Computed values

CsInBiH (space group P3m1, #156), ε_biax = -2% in the (0001) plane by r2SCAN -> strong-absorption edge at α = 10 × 10⁴ cm⁻¹ 1.818 eV, power reflection coefficient at 589 nm 29.15 %, n(589 nm) 3.234, imaginary refractive index (589 nm) 0.575, n(193 nm) 0.787, imaginary refractive index (193 nm) 1.651